When MgVRu2 [P4/mmm, #123] is calculated with PBEsol, the formation energy is -0.18 eV per atom.
We ran PBEsol on BaRhZn2 [R3m] and found that its formation energy is -0.30 eV per atom.
We ran MS-PBEl on CaAg2SnGe [Cmcm, #63] (remark: doubtful: it includes the strain energy of another functional's geometry) and found that its formation energy is -0.34 eV per atom.
When Ba3Mg2 [P4/mmm] is calculated with PET-OMAD-S (machine-learned potential), the formation energy is -0.03 eV per atom.
When ZrCoGa2 [Cmcm] is calculated with r²SCAN, the formation energy is -0.53 eV per atom.
When Sc3CuAl2 [P4/mmm] is calculated with PBEsol, the formation energy is -0.40 eV per atom.
When α-RuP4 [P21/c] is calculated with r²SCAN, the formation energy is -0.51 eV per atom.
When TaS5 [P2_1/m, #11] is calculated with HSE06+D3(BJ) (remark: doubtful: it includes the strain energy of another functional's geometry), the formation energy is -0.62 eV per atom.